{"compound": "unsupported (011) nanosheet comprising 8 cationic layers of orthorhombic Pca21-HfO2", "system": "polar axis ∥ c, H2O adsorbed on both sides (1 per side per 37 Å² cell), the positive side losing 1 H⁺ per cell to the negative side", "method": "r²SCAN+rVV10", "remark": "not checked against measurements", "mean M–(μ_2-O) bond distance on the face with positive bound charge [Å]": 1.98, "average Bader charge of 2-fold coordinated O on the positive polar surface [e]": -1.26, "mean M–(μ_3-O) bond distance on the face with positive bound charge [Å]": 2.09, "average Bader charge of 3-fold coordinated O on the positive polar surface [e]": -1.29, "mean bond length ⟨d⟩ between OH and its 1 cation neighbour on the face with positive bound charge [Å]": 1.93, "average Bader charge of OH coordinated to 1 cation on the positively polarized surface [e]": -0.63}
{"compound": "freestanding ZrO2 membrane with (100) faces and 7 cation layers, derived from the antipolar orthorhombic Pbca polymorph", "system": "bare slab, Miller indices for a 10.1 × 5.3 × 5.1 Å cell", "method": "r²SCAN+rVV10", "remark": "not checked against measurements", "average bond length of 2-fold coordinated O at the surface with the lower vacuum level [Å]": 1.99, "mean Bader charge on O atoms coordinated by 2 cations on the lower-vacuum-level face [e]": -1.23, "average bond length of 4-fold coordinated O at the surface with the lower vacuum level [Å]": 2.23, "mean Bader charge on O atoms coordinated by 4 cations on the lower-vacuum-level face [e]": -1.37}